Calculated properties

We ran TASK on a near-interface Ga dangling bond with three N back-bonds at SiO2/GaN(1-100) (distance from interface 1 into the GaN: 0.6 Å) (remark: one site in one model; the same calculation in HSE06 failed its lab check on Si and SiC) and found that its U_eff (q = 0) is 1.27 eV. We ran HSE06 + transition-state theory with a kT/h prefactor on a near-interface O vacancy in a-Al2O3/β-Ga2O3(-201) (1.1 Å into the amorphous Al2O3 from interface 1, total charge +1, reaction: H in the O vacancy → the vacancy + H on a nearby anion) (remark: one path at one site in one model; not checked against measurements) and found that its order of magnitude, log10(k/s⁻¹), of the forward rate with zero-point vibrational energy correction at 125 °C is -13.0 and its order of magnitude, log10(k/s⁻¹), of the forward rate with zero-point vibrational energy correction at 400 °C is -2.2. When gaseous [MnI2]2 is calculated with PBE0-D3(BJ) (remark: a ground state's spin is unsure), the magnitude of the dipole moment is 0.00 D, the HOMO energy, E_HOMO is -7.33 eV, the theoretical HOMO-LUMO separation is 4.84 eV, the ZPE is 8.6 kJ/mol, the S° at T = 298 K is 482 J/(mol K) and the calculated harmonic wavenumber of the strongest IR absorption band is 278 cm⁻¹. When a boron atom occupying a hafnium lattice site in monoclinic HfO2 (space group P21/c, No. 14) (charge 0, spin 1/2, about C1 symmetry, nucleus: Hf with 7 O at 2.03 to 2.20 Å, 2.18 Å from the atom with the most spin) is calculated with PBEsol on HSE06 geometries, the Voronoi spin population of the atom is -0.010 electrons. We ran r2SCAN+rVV10 on an unsupported (110) slab of rutile SnO2 (space group P42/mnm) containing 8 cation layers (bare surfaces) (remark: not checked against measurements) and found that its average surface M–O_2c bond length is 1.98 Å, its average Bader charge of 2-fold coordinated surface O is -1.21 e, its average surface M–O_3c bond length is 2.07 Å and its average Bader charge of 3-fold coordinated surface O is -1.26 e. When Ti on Ru's site at the coherent twin boundary on (111) in Ru (space group Fm-3m) is calculated with PBEsol on r2SCAN geometries (remark: not checked against measurements), the segregation energy at the site closest to the fault plane (negative = bound) is 0.003 eV and the minimum segregation energy among sites near the fault, negative if attractive is -0.075 eV. We ran harmonic transition-state theory on rev-vdW-DF2 on the dissociation of adsorbed CH3C(C)CH into adsorbed CH3CC and CH on the Al-terminated RuAl(100) surface (remark: this method missed its lab check on barriers) and found that its log₁₀ of the forward rate constant kf (s⁻¹) at 200 °C is -3.4, its log₁₀ of the forward rate constant kf (s⁻¹) at 300 °C is -0.4, its log₁₀ of the forward rate constant kf (s⁻¹) at 400 °C is 1.7 and its base-10 logarithm of the per-site reverse rate constant in s⁻¹ at 300 °C and unit coverages is 6.4. When gaseous C5F10O⁻ (doublet, anion of: perfluoro(3-methyl-2-butanone)) is calculated with ωB97X-D3(BJ), the maximum Hirshfeld spin population on a single F atom is 0.03, the lowest integrated spin density on a single C atom (Hirshfeld partitioning) is 0.03, the maximum Hirshfeld spin population on a single C atom is 0.35 and the Hirshfeld Nα − Nβ for the O atom is 0.41. When a C atom (in C6H19GaN3; bonded to 3 H and N; C-N 1.44 Å; one of 4 alike) of reacted Ga(NMe2)3 (turned into C6H19GaN3 (with H from the slab, on O)) on α-cristobalite SiO2(101) with 4.9 Q³ silanols/nm² (coverage 0.61 × 10¹⁴ cm⁻²) is calculated with PBEsol ΔSCF on r2SCAN+rVV10 geometries (remark: its lab check passed, but had no case like this; other products may be lower), the carbon 1s ionisation energy referred to the adsorbate-free surface's vacuum level after calibration against a single measured line is 291.31 eV. When the reaction O-H* + SiMe3(NMe2) → O-SiMe3* + HNMe2 (first ligand exchange) on hydroxylated α-Al2O3(1-102), with 4.1 terminal OH and 4.1 bridging OH per nm² (A = 1.22 nm² per surface cell) is calculated with r2SCAN+rVV10 (remark: other bonds change too), the r(Si-O), bond formed, in the product geometry is 1.63 Å. When an O atom (neighbours Ga at 1.82 Å (which has 4 O), Zn at 1.94 Å (4 O), Ga at 1.97 Å (4 O); 2.6 Å from the defect) at interstitial H (charge -1; as H on metal; nearest metals Ga at 1.6 Å, Zn at 1.8 Å, Ga at 3.0 Å, Ga at 3.3 Å and Zn at 3.4 Å) in amorphous In-Ga-Zn-O (In:Ga:Zn = 1:3:2) is calculated with r²SCAN (remark: such values missed their lab check; a learned potential made the glass; usually not the lowest form at this charge), the nuclear quadrupole coupling constant C_Q of ¹⁷O is 6.44 MHz and the EFG asymmetry parameter η is 0.37. We ran r2SCAN on RPBE geometries on W_Co at a basal <a>-type edge dislocation in hexagonal Co (space group P63/mmc, No. 194) (slip vector 1/3⟨11-20⟩, slip plane (0001), line sense along ⟨1-100⟩, linear defect density 1 per 8.7 Å) (remark: this method missed its lab check in other metals; this method wrongly puts fcc cobalt below hcp) and found that its binding energy to the dislocation (positive = attractive) is 0.17 eV. We ran r²SCAN on an antimony atom occupying a beryllium lattice site in wurtzite BeO and found that its Sb local moment for q = -4 (PAW sphere) is 0.31 μ_B. When the aqueous cleavage of the Si-O bond of Si(OSiH3)F2-OSiH3 (a cluster model of SiO2) by F⁻ with NH4⁺ (3 further explicit waters, etchant at 1 mol/L, its parts already together, associative path) is calculated with ωB97M-V/SMD//B3LYP-D4 (remark: this method missed its lab check; the change with temperature is unreliable), the Gibbs free energy of activation ΔG‡ at 80 °C for the greatest climb from the reactants or any previously reached minimum is 56.3 kJ/mol and the per-bond log10 TST rate (rate in s⁻¹) for 1 M preassociated etchant at T = 80 °C is 4.5. We ran r²SCAN on hexagonal N1 Ta1 (space group P-6m2, No. 187) (WC-type crystal, [1-100] shear loading on (0001), cell otherwise free to relax) and found that its τ_true(γ = 17.5%) is 28.5 GPa, its τ_true(γ = 19.2%) is 27.5 GPa and its τ_true(γ = 21%) is 25.9 GPa. We ran DD-r2SCAN + one-dimensional multiphonon theory with HSE06 coupling on interstitial O in bixbyite In2O3 (space group Ia-3) (net spin 1 μB at charge +1 and 0 μB at charge 0) (remark: the host also self-traps holes; from an extrapolated curve; near or past the s-wave limit, so it only shows fast capture; such values missed their lab check badly, and real capture can be far faster) and found that its hole capture cross section by direct multiphonon emission at 300 K for the defect in charge state 0 is 6.2e-15 cm². When dissociation of adsorbed HCHO into HCO* and H* on Si-terminated t-WSi2(112) (tetragonal) is calculated with harmonic transition-state theory on r2SCAN+rVV10//rev-vdW-DF2 (remark: the same calculation in rev-vdW-DF2 missed its lab check on barriers), the log₁₀ of the forward rate constant kf (s⁻¹) at 200 °C is 1.6, the log₁₀ of the forward rate constant kf (s⁻¹) at 300 °C is 3.6, the log₁₀ of the forward rate constant kf (s⁻¹) at 400 °C is 5.0, the base-10 logarithm of the per-site reverse rate constant in s⁻¹ at 300 °C and unit coverages is 4.3 and the log10 γ at 300 °C, γ = reaction probability per gas-surface collision is 0.0. We ran RPBE on rescaled r2SCAN geometries on the N_i–P_Cu defect pair in cubic Cu (space group Fm-3m, No. 225) (3.34 Å pair in a 108-site cell, 3 host atoms common to both first shells, N–Cu coordination number 6) (remark: not checked against measurements; may not be converged with the k-mesh) and found that its binding energy Eb (positive values indicate an attractive interaction) is -0.008 eV. When the removal of one surface atom as SiCl2(g) on Si(110) bearing one H per top Si atom, following adsorption of 2.4 HCl per nm² (surface area of 1.25 nm² per cell) is calculated with RPBE//r2SCAN+rVV10 (remark: not checked against measurements; a rebuilt layer, which a real surface needn't reach; an upper bound), the ΔE_removal at the most favorable site found, with any ligands drawn from the surface is 1.16 eV. We ran RPBE on rescaled rev-vdW-DF2 geometries on a layer of atomic H on the Rh(111) surface (10.6 H atoms/nm²) (remark: the same calculation in rev-vdW-DF2 missed its lab check on pure metals) and found that its mean adsorption energy per H atom (H taken from gaseous ½ H2, negative if exothermic) is -0.36 eV. We ran LDA on rescaled PBEsol geometries on the (701) surface of Ir (space group Fm-3m) (unreconstructed, vicinal to (100)) (remark: not checked against measurements) and found that its surface energy γ is 3.59 J m-2. When N_O in low-density a-InGaZnO4 (4.75 g/cm³) (on O site, pre-defect bond distances to Ga/In/In = 1.82/2.07/2.17 Å, EC − EF = 0, w.r.t. ½N2 and ½O2) is calculated with r²SCAN (remark: a learned potential made the glass; not checked against measurements, and a related check on crystals missed; a single hole may be bound too weakly; one site in one model), the E^f (q = 0) is 4.66 eV. We ran r2SCAN with HSE06 band edges on interstitial As in Pb2ZrTiO6 (space group R3m) (remark: a lower state may be missing; an unsure finite-size correction; the host's gap is unsure) and found that its transition level ε(+5/+3) measured from the VBM is 1.71 eV and its transition level ε(+5/+3) measured down from the CBM is 2.17 eV. When SiClI_ads → SiI_ads + Cl_ads on silicon-terminated CoSi2(111) is calculated with optB88-vdW//rev-vdW-DF2 (remark: the same calculation in rev-vdW-DF2 missed its lab check), the activation energy from the adsorbed reactant is 0.67 eV.